[rev-vdW-DF2] reaction Co(iPr-amd)2(g) + 4 SiH3Cl(g) → CoSi2(s) + 2 CH3CH(CH3)NCCH2(g) + 2 SiCl2(g) + 2 CH3CN(g) + C2H4(g) + 9 H2(g), iPr-amd: N,N'-diisopropylacetamidinate (remark: this method missed its lab check, putting depositions too far uphill): reaction energy (electronic) = 7.05 eV, reaction free energy at 200 °C with each gas at 1 bar = -1.74 eV, reaction free energy at 300 °C with each gas at 1 bar = -3.29 eV, reaction free energy at 400 °C with each gas at 1 bar = -4.85 eV
[rev-vdW-DF2] reaction Ni(EtCp)2(g) + 2 CH3OH(g) → Ni(s) + 2 HCHO(g) + 7 C2H2(g) + 4 H2(g) (remark: this method missed its lab check, putting depositions too far uphill): reaction energy (electronic) = 18.73 eV, reaction free energy at 200 °C with each gas at 1 bar = 10.02 eV, reaction free energy at 300 °C with each gas at 1 bar = 8.54 eV, reaction free energy at 400 °C with each gas at 1 bar = 7.04 eV
[optB88-vdW//rev-vdW-DF2] reaction Ir(CH2CHCH2)(CO)3(g) + 6 N2O(g) → Ir(s) + 3 CO2(g) + 3 CO(g) + 5/2 H2(g) + 6 N2(g) (remark: this method missed its lab check, putting depositions too far uphill): reaction energy (electronic) = -12.36 eV, reaction free energy at 200 °C with each gas at 1 bar = -18.06 eV, reaction free energy at 300 °C with each gas at 1 bar = -19.08 eV, reaction free energy at 400 °C with each gas at 1 bar = -20.10 eV
[rev-vdW-DF2] reaction HfBr4(gas) + 4 SiH2Cl2(gas) ⟶ HfSi2(solid) + 2 SiBr2(gas) + 8 HCl(gas) (remark: this method missed its lab check, putting depositions too far uphill): reaction energy (electronic) = 9.31 eV, reaction free energy at 200 °C with each gas at 1 bar = 6.02 eV, reaction free energy at 300 °C with each gas at 1 bar = 5.38 eV, reaction free energy at 400 °C with each gas at 1 bar = 4.73 eV
[r2SCAN+rVV10//rev-vdW-DF2] reaction CoCp2(g) + 20 H2O(g) → Co(s) + 10 CO2(g) + 25 H2(g) (remark: this method missed its lab check, putting depositions too far uphill): reaction energy (electronic) = 9.45 eV, reaction free energy at 200 °C with each gas at 1 bar = -1.70 eV, reaction free energy at 300 °C with each gas at 1 bar = -3.13 eV, reaction free energy at 400 °C with each gas at 1 bar = -4.63 eV
[rev-vdW-DF2] the reaction Ti(CH3)Cl3(g) + 2/3 Si3H8(g) → TiSi2(s) + 2/3 H2(g) + CH4(g) + 3 HCl(g) (remark: this method missed its lab check, putting depositions too far uphill): reaction energy (electronic) = 0.74 eV, reaction free energy at 200 °C with each gas at 1 bar = -0.66 eV, reaction free energy at 300 °C with each gas at 1 bar = -0.96 eV, reaction free energy at 400 °C with each gas at 1 bar = -1.25 eV
[RPBE//rev-vdW-DF2] the reaction Cu(hfac)2(g) + 21/8 O2(g) → Cu(s) + 5/2 CF4(g) + 7/4 CO2(g) + 23/4 CO(g) + 2 HF(g), hfac: hexafluoroacetylacetonate (remark: this method missed its lab check, putting depositions too far uphill): reaction energy (electronic) = -9.45 eV, reaction free energy at 200 °C with each gas at 1 bar = -16.20 eV, reaction free energy at 300 °C with each gas at 1 bar = -17.49 eV, reaction free energy at 400 °C with each gas at 1 bar = -18.77 eV
[r2SCAN+rVV10//rev-vdW-DF2] reaction Pt(MeCp)(CH3)3(g) + 4 chd(g) → Pt(s) + MeCpH(g) + 4 C6H6(g) + 2 H2(g) + 3 CH4(g), MeCpH: 1-methylcyclopentadiene, chd: 1,3-cyclohexadiene (remark: this method missed its lab check, putting depositions too far uphill): reaction energy (electronic) = -4.00 eV, reaction free energy at 200 °C with each gas at 1 bar = -7.35 eV, reaction free energy at 300 °C with each gas at 1 bar = -7.93 eV, reaction free energy at 400 °C with each gas at 1 bar = -8.51 eV